DFT results

Calculations on the (001) facet of Na2CrO4·4H2O [P2_1/c, No. 14] (terminated by half a plane of Na over H, O, O, H, NaOH, O2H2, OH, H, H, 2 O, Cr, Cr, 2 O, H, H, OH, O2H2, NaOH, H, O, O, H, 2 Na and H) with r2SCAN yield a perpendicular relaxation of the outermost sodium atoms away from the slab's central plane of -1.29 Å.

Calculations on a hydrogen vacancy (V_H) in BaCl2·H2O [Pnma, No. 62] (on the 4c site with fractional coordinates (0.08, 0.25, 0.66)) with r2SCAN with HSE06 band edges yield a no. of unpaired e⁻ (charge +1) of 0.00, a no. of unpaired e⁻ (charge 0) of 1 and a no. of unpaired e⁻ (charge -1) of 0.00.

Calculations on the (110) facet of C2 N7 Pt1 Sr6 [P2_12_12, No. 18] (terminated by 2 Sr over N, C, Sr, N, 2 N, N, Sr, C, N, 2 Sr, Sr, N, Sr, N and 2 N, from the bulk band edges) with r2SCAN yield a CBM depth below vacuum of 2.34 eV.

With HSE06, we obtain for the (100) surface of C9H9ClCuN5 [P-1] (ending in H (out of CNH) over C (out of CH), 2 H (out of C2H3), C2H (out of C2H3), H (out of CH), C, CN (out of CNH) and N, from the bulk band edges) an IP of 5.68 eV.

With r2SCAN+rVV10, we obtain for the (011) surface of Hg3Te2Se [Imm2] (ending in half a plane of Hg over Te) a workfunction of 5.49 eV.

With r2SCAN+rVV10 with HSE06 band edges, we obtain for bromine incorporated on the selenium sublattice (Br_Se) in As1 Se2 [C2, No. 5] (4c site (0.17, 0.79, 0.85), most favorable growth conditions for this defect) a formation energy E_f of the defect with charge +1 for a Fermi level at the top of the valence band of 0.45 eV, a formation energy E_f of the defect with charge 0 for a Fermi level at the top of the valence band of 1.44 eV and a formation energy E_f of the defect with charge -1 for a Fermi level at the top of the valence band of 2.79 eV.

Calculations on the (100) surface of BaAu [Pnma] (ending in Ba over Au) with r2SCAN yield a surface energy σ of 0.60 J m⁻².

Calculations on Ca1 Cl6 Co2 [C2/m, No. 12] with r2SCAN+U+rVV10 yield an E_exf per unit area of 11.3 meV Å⁻², an E_exf per atom of 30 meV/atom, an E_exf (lower-energy stacking) of 12.9 meV Å⁻² and a monolayer ionization potential of 7.83 eV.

With r2SCAN, we obtain for the (114) facet of Bi2 Br1 Eu1 O4 [P4/mmm, No. 123] (terminated by BiO2 over EuBr, from the bulk band edges) an IP of 5.48 eV.

With r2SCAN, we obtain for lithium incorporated on the gallium sublattice adjacent to carbon incorporated on the oxygen sublattice (Li_Ga–C_O) in monoclinic gallia (remark: C_O–Li_Ga(0) has rearranged away from the named sites) a metastable donor level (+/0) above Ev of 2.39 eV.

Calculations on the (110) surface of L12 MnNi3 [Pm-3m] (ending in MnNi over 2 Ni and, on the other side, ending in 2 Ni over MnNi) with r2SCAN yield a mean surface excess energy per unit area of 2.45 J m⁻² and an average isotropic surface stress (positive = tensile) of 1.5 N/m.

Calculations on a titanium vacancy (V_Ti) in karrooite (magnesium dititanate) (at the chemical potential limit most favorable to the defect) with r2SCAN with HSE06 band edges (remark: further charges may be stable) yield a formation energy with the Fermi level at midgap of 5.24 eV.

Calculations on the (01-12) facet of Cr3 Ga2 V3 [R32, No. 155] (terminated by VCr over 2 Ga) with r2SCAN yield a workfunction of 3.72 eV.

With r2SCAN with HSE06 band edges, we obtain for nitrogen incorporated on the carbon sublattice (N_C) in Al3 B1 C3 [P6_3cm, No. 185] (6c site (0.33, 0, 0.02), most favorable growth conditions for this defect) a formation energy with the Fermi level at midgap of 0.55 eV.

Calculations on nitrogen incorporated on the oxygen sublattice adjacent to aluminum incorporated on the lanthanum sublattice (N_O–Al_La) in hexagonal lanthanum(III) oxide with PBE0 (remark: Al_La–N_O(+5) may not be converged; the host may rearrange around N_O(+5); N_O(+5) may not be converged) yield a binding energy of the complex (energy cost of separating the pair) for Al_La^× + N_O^••••• ⇌ (Al_La-N_O)^••••• of 1.80 eV.

Calculations on a statistically disordered mixed crystal of Hg0.733V0.267Se [F-43m, No. 216] with r2SCAN+rVV10 yield a formation enthalpy of -0.32 eV/atom.

With r2SCAN with HSE06 band edges, we obtain for a silicon vacancy (V_Si) in 6H-silicon carbide [P6_3mc, No. 186] (2b site (1/3, 2/3, 0.17)) a double donor level (2+/+) above Ev of 1.44 eV, a transition level (+/−) above Ev of 1.92 eV, a transition level (+/−) below Ec of 1.00 eV, a double acceptor level (−/2−) above Ev of 2.60 eV and a double acceptor level (−/2−) below Ec of 0.32 eV.

Calculations on nitrogen incorporated on the oxygen sublattice (N_O) in O9 Pb3 Ti2 Zr1 [Pmm2, No. 25] (on the 1c site with fractional coordinates (0.5, 0, 0.65)) with r2SCAN with HSE06 band edges yield a free-to-bound emission linewidth at 300 K (electron capture in charge state 0) of 0.58 eV.

With HSE06, we obtain for the (100) surface of BaVOF4 [Fdd2] (ending in OF (out of OF3) over 2 F (out of OF3) and Ba2V2F2, from the bulk band edges) an IP of 7.46 eV.

With HSE06, we obtain for nitrogen incorporated on the oxygen sublattice adjacent to boron incorporated on the silicon sublattice (N_O–B_Si) in hafnon (hafnium orthosilicate) a binding energy of the complex (energy cost of separating the pair) for B_Si′ + N_O^•••• ⇌ (B_Si-N_O)^••• of 4.54 eV, a binding energy of the complex (energy cost of separating the pair) for B_Si′ + N_O^× ⇌ (B_Si-N_O)′ of 0.34 eV and a binding energy of the complex (energy cost of separating the pair) for B_Si′ + N_O′ ⇌ (B_Si-N_O)′′ of -0.60 eV.

Calculations on antimony incorporated on the germanium sublattice (Sb_Ge) in Ba1 Cu2 Ge1 Se4 [P3_121, No. 152] with HSE06 yield a donor level (+/0) above Ev of 0.97 eV, a donor level (+/0) below Ec of 0.70 eV, an acceptor level (0/−) above Ev of 1.29 eV and an acceptor level (0/−) below Ec of 0.38 eV.

Calculations on magnesium incorporated on the copper sublattice adjacent to chlorine incorporated on the oxygen sublattice (Mg_Cu–Cl_O) in cuprite (dicopper oxide) with HSE06 (remark: Cl_O–Mg_Cu can rearrange into a lower defect) yield a net magnetic moment of the defect with charge +2 of 0 μB, a net magnetic moment of the defect with charge +1 of 1 μB and a net magnetic moment of the defect with charge -1 of 1 μB.

Calculations on the (100) facet of monoclinic trinickel tetraselenide (terminated by Ni over Se) with r2SCAN yield a surface energy σ of 0.33 J m⁻².

Calculations on Bi vacancy in BiB2O4F [P32] with HSE06 yield a double donor level (2+/+) above Ev of 0.91 eV, a double donor level (2+/+) below Ec of 5.04 eV, a donor level (+/0) above Ev of 1.58 eV, a donor level (+/0) below Ec of 4.37 eV, an acceptor level (0/−) above Ev of 1.79 eV and an acceptor level (0/−) below Ec of 4.16 eV.